Relaxed structures from a DFT study of Be on B's site next to C on B's site in BN (F-43m)

They can include metastable forms, forms that only their symmetry keeps from distorting, and reference structures, such as a clean host or a free molecule. Many lattices were held, and may come from another functional. Learned potentials proposed many of the starting structures, and made any amorphous part.

A supercell with the defect (46 B, 1 Be, 1 C and 48 N atoms), relaxed in r2SCAN:
96
Lattice="7.2196 -3.6098 3.6098 7.2196 -1.8049 -5.4147 0 9.0245 -1.8049" pbc="T T T"
N 6.266 6.269 -6.265
Be 7.21 -1.796 -5.399
B 7.221 1.804 -5.419
B 9.043 3.609 -5.414
B 7.192 5.439 -5.41
B 5.413 7.206 -5.414
N 8.169 -0.852 -4.466
N 6.32 0.907 -4.52
N 9.94 0.915 -4.511
N 8.126 2.718 -4.522
N 11.739 2.71 -4.509
N 6.325 4.502 -4.507
N 9.929 4.513 -4.515
N 4.495 6.313 -4.491
B 8.996 -1.779 -3.608
B 7.235 0.002 -3.615
B 10.823 0 -3.606
B 5.419 1.803 -3.615
B 9.03 1.809 -3.61
B 12.631 1.807 -3.586
B 3.61 3.606 -3.605
B 7.22 3.61 -3.609
B 10.839 3.609 -3.607
B 5.414 5.414 -3.604
B 9.022 5.418 -3.61
B 3.614 7.233 -3.616
N 8.118 -2.705 -2.708
N 11.714 -2.696 -2.721
N 6.319 -0.903 -2.707
N 9.931 -0.909 -2.703
N 13.543 -0.895 -2.711
N 4.517 0.903 -2.712
N 8.124 0.915 -2.7
N 11.72 0.889 -2.702
N 2.709 2.705 -2.705
N 6.321 2.708 -2.707
N 9.932 2.709 -2.707
N 4.512 4.514 -2.701
N 8.127 4.511 -2.707
N 2.687 6.331 -2.678
N 6.319 6.315 -2.703
B 12.638 -3.612 -1.828
B 7.215 -1.803 -1.804
B 10.825 -1.802 -1.807
B 5.42 0.001 -1.815
B 9.019 0 -1.804
B 12.631 0 -1.803
B 3.612 1.805 -1.806
B 7.22 1.804 -1.81
B 10.826 1.802 -1.8
B 1.802 3.601 -1.801
B 5.422 3.609 -1.796
B 9.029 3.609 -1.81
B 3.615 5.407 -1.788
B 7.224 5.411 -1.797
C 1.804 7.216 -1.826
N 11.736 -4.512 -0.908
N 9.928 -2.709 -0.904
N 4.512 -0.902 -0.908
N 8.122 -0.906 -0.9
N 11.734 -0.903 -0.901
N 2.712 0.901 -0.903
N 6.317 0.903 -0.907
N 9.927 0.904 -0.891
N 0.904 2.709 -0.902
N 4.517 2.708 -0.901
N 8.124 2.697 -0.909
N 2.712 4.511 -0.901
N 6.333 4.51 -0.89
N 9.941 4.512 -0.912
N 0.934 6.347 -0.939
N 4.504 6.315 -0.913
B 10.839 -3.611 -0.011
B 5.415 -1.804 -0.002
B 9.024 -1.812 0.006
B 3.609 0.005 -0.023
B 7.212 -0.003 -0.007
B 1.802 1.809 0.02
B 5.411 1.803 -0.004
B 9.005 1.794 -0.007
B 3.62 3.612 0.01
B 7.234 3.589 0.004
B 5.424 5.431 0.009
B 3.609 7.206 -0.003
N 8.125 -2.721 0.914
N 2.675 -0.934 0.864
N 6.316 -0.893 0.889
N 4.502 0.896 0.899
N 8.121 0.9 0.9
N 6.317 2.701 0.904
N 8.203 4.43 0.898
B 9.045 -3.624 1.807
B 7.202 -1.808 1.809
B 5.41 0.001 1.796
B 7.212 1.801 1.784
N 6.277 -2.662 2.658

A supercell with the defect (46 B, 1 Be, 1 C and 48 N atoms), relaxed in HSE06:
96
Lattice="7.2196 -3.6098 3.6098 7.2196 -1.8049 -5.4147 0 9.0245 -1.8049" pbc="T T T"
N 6.265 6.268 -6.264
Be 7.21 -1.797 -5.399
B 7.221 1.804 -5.419
B 9.042 3.609 -5.414
B 7.194 5.437 -5.41
B 5.412 7.207 -5.413
N 8.17 -0.851 -4.465
N 6.32 0.907 -4.52
N 9.94 0.915 -4.511
N 8.126 2.718 -4.522
N 11.738 2.71 -4.509
N 6.325 4.502 -4.507
N 9.929 4.513 -4.515
N 4.495 6.313 -4.491
B 8.998 -1.781 -3.607
B 7.234 0.003 -3.614
B 10.822 0 -3.606
B 5.419 1.804 -3.614
B 9.03 1.809 -3.61
B 12.63 1.806 -3.587
B 3.61 3.606 -3.606
B 7.22 3.61 -3.608
B 10.839 3.609 -3.607
B 5.414 5.414 -3.605
B 9.022 5.418 -3.61
B 3.613 7.233 -3.615
N 8.118 -2.705 -2.707
N 11.714 -2.696 -2.721
N 6.319 -0.903 -2.707
N 9.931 -0.909 -2.703
N 13.543 -0.894 -2.711
N 4.516 0.903 -2.711
N 8.124 0.915 -2.701
N 11.72 0.889 -2.703
N 2.709 2.705 -2.705
N 6.321 2.708 -2.707
N 9.931 2.709 -2.707
N 4.511 4.514 -2.701
N 8.126 4.511 -2.707
N 2.685 6.334 -2.676
N 6.319 6.315 -2.703
B 12.637 -3.612 -1.827
B 7.215 -1.803 -1.804
B 10.825 -1.802 -1.806
B 5.419 0.001 -1.815
B 9.019 0 -1.804
B 12.631 0 -1.803
B 3.612 1.805 -1.806
B 7.22 1.804 -1.81
B 10.826 1.802 -1.8
B 1.802 3.602 -1.801
B 5.422 3.609 -1.797
B 9.029 3.608 -1.81
B 3.615 5.408 -1.789
B 7.224 5.411 -1.797
C 1.806 7.214 -1.825
N 11.736 -4.512 -0.907
N 9.928 -2.708 -0.903
N 4.512 -0.902 -0.908
N 8.122 -0.905 -0.9
N 11.734 -0.903 -0.901
N 2.712 0.901 -0.903
N 6.317 0.903 -0.907
N 9.926 0.904 -0.891
N 0.904 2.709 -0.902
N 4.517 2.708 -0.902
N 8.124 2.697 -0.909
N 2.712 4.511 -0.901
N 6.333 4.51 -0.89
N 9.941 4.512 -0.912
N 0.937 6.349 -0.941
N 4.504 6.315 -0.913
B 10.839 -3.611 -0.01
B 5.415 -1.804 -0.002
B 9.024 -1.812 0.006
B 3.609 0.004 -0.022
B 7.213 -0.002 -0.007
B 1.803 1.81 0.019
B 5.411 1.803 -0.004
B 9.005 1.796 -0.006
B 3.62 3.612 0.009
B 7.234 3.589 0.004
B 5.423 5.43 0.008
B 3.609 7.206 -0.004
N 8.125 -2.721 0.914
N 2.673 -0.937 0.862
N 6.317 -0.892 0.889
N 4.501 0.895 0.899
N 8.121 0.9 0.9
N 6.317 2.701 0.904
N 8.206 4.427 0.899
B 9.045 -3.624 1.807
B 7.203 -1.807 1.808
B 5.41 0.001 1.797
B 7.213 1.802 1.785
N 6.276 -2.661 2.657

A supercell with the defect (46 B, 1 Be, 1 C and 48 N atoms), relaxed in PBEsol:
96
Lattice="7.2196 -3.6098 3.6098 7.2196 -1.8049 -5.4147 0 9.0245 -1.8049" pbc="T T T"
N 6.265 6.268 -6.264
Be 7.21 -1.797 -5.4
B 7.221 1.803 -5.419
B 9.042 3.609 -5.414
B 7.195 5.437 -5.411
B 5.412 7.207 -5.413
N 8.17 -0.851 -4.465
N 6.319 0.907 -4.519
N 9.94 0.915 -4.512
N 8.126 2.718 -4.522
N 11.739 2.71 -4.509
N 6.325 4.501 -4.507
N 9.929 4.513 -4.515
N 4.495 6.313 -4.491
B 8.998 -1.782 -3.608
B 7.233 0.002 -3.614
B 10.822 0 -3.606
B 5.418 1.803 -3.614
B 9.03 1.809 -3.611
B 12.629 1.806 -3.588
B 3.61 3.606 -3.606
B 7.22 3.609 -3.608
B 10.839 3.609 -3.607
B 5.415 5.414 -3.605
B 9.022 5.418 -3.61
B 3.612 7.232 -3.614
N 8.119 -2.706 -2.707
N 11.714 -2.696 -2.72
N 6.319 -0.903 -2.707
N 9.931 -0.909 -2.703
N 13.543 -0.894 -2.711
N 4.516 0.903 -2.711
N 8.124 0.915 -2.701
N 11.72 0.889 -2.703
N 2.709 2.705 -2.705
N 6.321 2.708 -2.707
N 9.932 2.709 -2.707
N 4.512 4.514 -2.702
N 8.126 4.511 -2.707
N 2.687 6.332 -2.677
N 6.319 6.314 -2.703
B 12.637 -3.611 -1.826
B 7.215 -1.803 -1.804
B 10.825 -1.802 -1.805
B 5.419 0.001 -1.814
B 9.019 0 -1.805
B 12.631 0 -1.803
B 3.612 1.805 -1.806
B 7.22 1.804 -1.81
B 10.826 1.802 -1.8
B 1.802 3.602 -1.801
B 5.422 3.609 -1.797
B 9.029 3.609 -1.809
B 3.615 5.407 -1.79
B 7.224 5.411 -1.797
C 1.805 7.215 -1.825
N 11.737 -4.512 -0.907
N 9.928 -2.709 -0.903
N 4.512 -0.902 -0.907
N 8.122 -0.906 -0.9
N 11.734 -0.904 -0.9
N 2.712 0.902 -0.903
N 6.317 0.904 -0.907
N 9.927 0.904 -0.892
N 0.904 2.709 -0.902
N 4.517 2.708 -0.902
N 8.124 2.697 -0.909
N 2.712 4.511 -0.901
N 6.333 4.511 -0.89
N 9.941 4.512 -0.912
N 0.935 6.348 -0.94
N 4.504 6.315 -0.913
B 10.839 -3.611 -0.01
B 5.415 -1.804 -0.002
B 9.023 -1.812 0.006
B 3.609 0.004 -0.021
B 7.213 -0.002 -0.007
B 1.803 1.81 0.018
B 5.411 1.803 -0.003
B 9.006 1.796 -0.006
B 3.62 3.613 0.009
B 7.233 3.59 0.005
B 5.423 5.43 0.008
B 3.609 7.207 -0.004
N 8.125 -2.721 0.914
N 2.674 -0.935 0.864
N 6.317 -0.892 0.889
N 4.502 0.895 0.899
N 8.121 0.9 0.9
N 6.317 2.702 0.904
N 8.205 4.428 0.899
B 9.044 -3.624 1.807
B 7.203 -1.806 1.808
B 5.411 0.002 1.797
B 7.213 1.802 1.786
N 6.276 -2.661 2.657

A supercell with the defect (46 B, 1 Be, 1 C and 48 N atoms), relaxed in RPBE:
96
Lattice="7.2196 -3.6098 3.6098 7.2196 -1.8049 -5.4147 0 9.0245 -1.8049" pbc="T T T"
N 6.266 6.269 -6.266
Be 7.209 -1.797 -5.4
B 7.221 1.803 -5.419
B 9.042 3.609 -5.414
B 7.194 5.437 -5.411
B 5.413 7.207 -5.413
N 8.169 -0.852 -4.467
N 6.32 0.907 -4.519
N 9.94 0.915 -4.512
N 8.126 2.718 -4.522
N 6.325 4.501 -4.507
N 9.929 4.513 -4.515
N 4.496 6.313 -4.491
B 8.998 -1.781 -3.608
B 7.234 0.002 -3.614
B 10.822 0 -3.606
B 5.419 1.803 -3.614
B 9.03 1.809 -3.61
B 12.63 1.806 -3.588
B 3.61 3.606 -3.606
B 7.22 3.609 -3.608
B 10.839 3.609 -3.607
B 5.415 5.414 -3.605
B 9.022 5.418 -3.61
B 3.613 7.233 -3.615
N 8.119 -2.706 -2.708
N 11.714 -2.696 -2.72
N 6.319 -0.903 -2.707
N 9.931 -0.909 -2.703
N 13.543 -0.895 -2.711
N 4.516 0.903 -2.711
N 8.124 0.915 -2.701
N 11.72 0.889 -2.703
N 2.709 2.705 -2.705
N 6.321 2.708 -2.707
N 9.932 2.709 -2.707
N 4.512 4.514 -2.702
N 8.126 4.511 -2.707
N 2.688 6.33 -2.679
N 6.319 6.314 -2.703
B 12.637 -3.612 -1.826
B 7.215 -1.803 -1.804
B 10.825 -1.802 -1.806
B 5.419 0.001 -1.814
B 9.019 0 -1.805
B 12.631 0 -1.803
B 3.612 1.805 -1.806
B 7.22 1.804 -1.81
B 10.826 1.802 -1.801
B 1.802 3.602 -1.801
B 5.422 3.609 -1.797
B 9.029 3.609 -1.809
B 3.615 5.407 -1.79
B 7.224 5.411 -1.797
C 1.804 7.216 -1.826
N 11.737 -4.512 -0.907
N 9.928 -2.709 -0.903
N 4.512 -0.902 -0.907
N 8.122 -0.906 -0.9
N 11.734 -0.904 -0.9
N 2.711 0.902 -0.903
N 6.317 0.903 -0.907
N 9.927 0.904 -0.892
N 0.904 2.708 -0.902
N 4.517 2.708 -0.902
N 8.124 2.697 -0.909
N 2.711 4.511 -0.901
N 6.333 4.511 -0.89
N 9.941 4.512 -0.912
N 0.933 6.346 -0.938
N 4.504 6.315 -0.913
B 10.839 -3.611 -0.01
B 5.415 -1.804 -0.002
B 9.023 -1.812 0.006
B 3.609 0.004 -0.021
B 7.213 -0.002 -0.007
B 1.803 1.809 0.019
B 5.411 1.803 -0.003
B 9.006 1.795 -0.007
B 3.62 3.612 0.009
B 7.233 3.59 0.004
B 5.423 5.43 0.008
B 3.609 7.207 -0.003
N 8.125 -2.72 0.914
N 2.675 -0.933 0.866
N 6.317 -0.892 0.889
N 4.502 0.896 0.899
N 8.121 0.9 0.9
N 6.317 2.702 0.904
N 8.202 4.431 0.898
N 4.519 4.515 0.905
B 9.044 -3.623 1.807
B 7.203 -1.807 1.808
B 5.411 0.001 1.797
B 7.213 1.802 1.786
N 6.277 -2.662 2.658
